First-principles data

HSE06-D3(BJ) on r2SCAN+rVV10 geometries gives a free-standing 1H-MoS2 monolayer with one top-face S monovacancy and a single Ar atom on the sheet (in its physisorption well on the upper side) a theoretical Eg at Γ (80-atom periodic sheet) of 1.72 eV. r²SCAN predicts that an O atom (bonded to 2 Ga and 1 Zn at 1.84 to 2.01 Å) (the lower in coupling of 2 such) in a-InGaZnO (In:Ga:Zn = 1:3:2) (no defects, quench #2) (remark: such values missed their lab check; a learned potential made the glass) has a ¹⁷O quadrupole coupling constant (C_Q) of 4.92 MHz and a ηQ of 0.53. r²SCAN predicts that the migration of a lattice Si atom into a neighboring V_Si site in WSi2 [I4/mmm] (jump vector (0, 0, 0.33) in fractional coordinates, jump length 2.58 Å) (remark: not checked against measurements) has a migration barrier of 1.33 eV. RPBE ΔSCF on r2SCAN+rVV10 geometries gives a surface Ta atom (bonded to 10 Ta, and to Cl of the adsorbate; level with the adsorbate-free surface's top heavy atom; one of 6 alike) beside reacted AlCl3 (split into Al (on Ta) and 3 × Cl (on Ta)) on bare (110)-oriented tantalum surface (adsorbed at an areal density of 0.81/nm²) (remark: its lab check passed, but had no case like this; other products may be lower) a Ta 4f7/2 binding energy (referenced to the Fermi level, calibrated to one measured line) of 22.00 eV and a ΔEB(Ta 4f7/2) relative to the substrate line of 0.43 eV. PBE0-D3(BJ) predicts that gaseous GeMe(NMe2)3 has a molecular dipole of 0.78 D, an orbital energy of the HOMO of -5.66 eV, a theoretical energy difference between the LUMO and the HOMO of 5.39 eV, a ZPE of 744.3 kJ/mol, a S⦵(298 K) of 540 J/(mol K) and a harmonic frequency of the mode with the highest IR intensity of 2952 cm^-1. GGA-PBEsol gives F in place of O in the a-SiO2 stack between TiN(001) electrodes, with an added 1.7 O/nm² (2.0 Å from the outermost atomic plane of the electrode at interface 1, coordinated by 2 Si and 1 Ti, 8.6×10¹³ cm⁻²) (remark: one site in one model; only its sign was checked against measurements) a shift in electron barrier height (positive if the EWF increases) of 0.13 eV. r2SCAN + SOC + Boltzmann transport with a constant relaxation time predicts that RhMgLa [Pnma] (geometry optimized at the r²SCAN level, axis convention b < a < c) (remark: the same calculation in r2SCAN missed its lab check on Hall coefficients for a constant mean free path; so anisotropic that a polycrystal's value can lie far from the mean) has an ordinary low-field Hall coefficient RH for B ∥ a at 295 K (negative for electrons) of -1.06 ×10⁻¹⁰ m³/C, an ordinary Hall coefficient for B ∥ b and ωcτ ≪ 1 at 295 K (RH < 0 for electrons) of -3.98 ×10⁻¹⁰ m³/C, an ordinary weak-field Hall coefficient at 295 K with the field along the c axis (negative for electron-like carriers) of 3.08 ×10⁻¹⁰ m³/C and an orientationally averaged weak-field ordinary Hall coefficient at 295 K of -0.654 ×10⁻¹⁰ m³/C. B2GP-PLYP-D3(BJ)//ωB97X-D3(BJ) gives the gas-phase reaction e + IrO2H2 → IrO2H + H⁺ + 2e (remark: not checked against measurements) an Eth (thermochemical, 0 K) of 15.16 eV.